Task: estimate the HSE06 hybrid DFT result for the boron–germanium complex (B_Si–Ge_Si) in alpha-quartz SiO₂ (spin-polarized, total moment 1 μB at charge state 0 and 0 μB at charge state -1) (remark: such values missed their lab check).
Answer: PL band width W(0 K) for electron capture by the 0 state 0.61 eV and emission FWHM at 0 K for hole capture in charge state -1 0.49 eV